| compound | symmetry | system | functional | remark | result |
|---|---|---|---|---|---|
| MgLa2SnO6 | #148 | Ba at the La position, sublattice concentration 1/6 | DFT-PBEsol | doubtful: the moment doesn't fit the electron count, so bands are partly filled on this k-mesh | calculated width of the largest electronic gap close to EF 4.052 eV; calculated occupied-unoccupied gap 0.000 eV |
| NaCl-type CdSe | - | - | DFT-r2SCAN | - | DOS near EF (about ±0.4 eV) 0.283 states/eV per atom |
| MoNiCu2 | P4mm | Co substituting for Ni, 1 in 8 | DFT-PBEsol | - | substitutional energy 0.37 eV |
| Hf5S7Se3 | Cm | sheet, 1 layer | rVV10 | - | CBM depth below vacuum 5.14 eV |
| Hg3ZnS2Se2 | #25 | I at the S position (next to 4 Hg), sublattice concentration 1/8 | WC | doubtful: it includes the strain energy of another functional's geometry | substitutional energy 0.27 eV |
| Ta2NbC3 | #63 | - | MACE-MPA-0 (machine-learned potential) | - | K0 368 GPa |
| NiSeO3 | Pnma | (100) surface, 8.8 Å film | DFT-r2SCAN | not the ground state | surface energy per unit area 0.65 J/m^2 |
| D03 Fe3Ge | - | Si at the Ge position, sublattice concentration 1/8 | r²SCAN+rVV10 | doubtful | net spin magnetisation per cell 55.54 μ_B |
| Fe2Pd6Ag | - | (001)-cut slab, thickness: approx. 8 Å, indexing: ordered cell, substitution: Ni for outermost Fe | DFT-PBEsol | - | E_vac − EF 4.86 eV |
| rock-salt ScS | - | O at the S position, sublattice concentration 1/16 | DFT (LDA) | - | DOS near EF (about ±0.4 eV) 0.559 states/eV per atom |
| Bi5SbS4Te5 | #8 | - | SG4 | - | CBM effective mass 0.15 m_0 |
| SrCaAg | #12 | - | MS-PBEl | - | DOS near EF (about ±0.2 eV) 0.728 states/eV per atom |
| Ni4Cu3Al7 | Amm2 | Ge substituting for Al (site 2 of 7), 14.3% Ge | GAM | - | DOS near EF (about ±0.4 eV) 0.289 states/eV per atom |
| La2Pd2Cu | #71 | neutral La vacancy, calculated in a cell of 40 atoms | DFT-r2SCAN | - | average nearest-neighbor outward relaxation at the defect site -0.076 Å; displacement d_max of the most displaced host atom 0.479 Å |
| Sc2FeAl4Ge2 | #139 | (100) facet, 6.0 Å slab | PET-OMat-S (machine-learned potential) | - | surface energy per unit area 1.37 J/m^2 |
| Na2CdMnCl6 | R3 | neutral Mn interstitial, 30-atom cell | DFT-PBEsol | - | net spin magnetisation per cell 20 μ_B; maximum atom-resolved spin moment 4.389 μ_B |
| MgScCu2 | #194 | - | PET-OMat-S (machine-learned potential) | - | Hill-averaged shear modulus GH 28.27 GPa; E_Hill 75.59 GPa; C11 112.2 GPa; C12 62.37 GPa; C13 50.96 GPa; C33 143.4 GPa |
| Mn2Pd4InSn | #166 | - | DFT-PBEsol | - | a 4.465 Å; c 21.86 Å |
| AgTaO3 | P4/mbm | (101) surface, 4.8 Å film | DFT-HSE06 | doubtful: the cells may differ in a second way, such as a distortion that only some of them made, so their differences needn't come from the stated change | CBM depth below vacuum 3.34 eV |
| vacancy-ordered double perovskite Rb2SnBr6 | Fm-3m | - | HISS | - | calculated energy gap 3.06 eV |
| TiMo2TaSi4 | #25 | vanadium at the Mo position (next to 2 Mo, 6 Si and 4 Ta), sublattice concentration 1/8 | DFT-HSE06 | doubtful: it includes the strain energy of another functional's geometry | substitutional energy -0.38 eV |
| Zr8SeS3 | #44 | - | PET-OMAD-S (machine-learned potential) | - | E_form -1.12 eV per atom |
| RbCrSnSe4 | #6 | In at the Sn position, sublattice concentration 1/4 | TM | - | net spin magnetisation per cell 11.04 μ_B; maximum atom-resolved spin moment 2.945 μ_B |
| MnCo2CuN | #10 | Ni at the Cu position, sublattice concentration 1/6 | r²SCAN+rVV10 | - | DOS near EF (about ±0.4 eV) 0.558 states/eV per atom; spin polarisation near the Fermi level -54.66 %; net spin magnetisation per cell 40.4 μ_B; maximum atom-resolved spin moment 3.242 μ_B |